{"formula": "rhombohedral BiTlAg2Cl6", "sg": "R3", "xc": "HSE06+BSE", "binding energy of the lowest Q = 0 exciton [eV]": 0.662, "energy of the lowest optically active exciton [eV]": 3.208, "refractive index at 589 nm including excitonic effects": 2.242}
{"formula": "monoclinic Al2Ba2O5", "sg": "C2/m", "xc": "HSE06+BSE", "binding energy of the lowest Q = 0 exciton [eV]": 0.841, "energy of the lowest optically active exciton [eV]": 5.016, "refractive index at 589 nm including excitonic effects": 1.945}